Calculated properties

We ran DFT-r2SCAN on an O atom (bonded to 1 In, 1 Ga and 2 Zn; 2.71 Å from the defect) at interstitial H (charge -1; as H on metal; nearest metals In at 1.7 Å, Ga at 2.4 Å, In at 2.6 Å, In at 3.1 Å and In at 3.2 Å) in amorphous InGaZnO4 (a-InGaZnO4) (remark: not checked against measurements; a learned potential made the glass; usually not the lowest form at this charge; without the cell's charged background, about 0.2 eV higher per unit of positive charge; with the core hole its sign may differ) and found that its initial-state contribution to the O 1s binding energy shift from the average over O atoms in the defect-free film is -0.51 eV and its initial-state O 1s core-level binding energy shift relative to the same atom in the defect-free structure is -0.42 eV.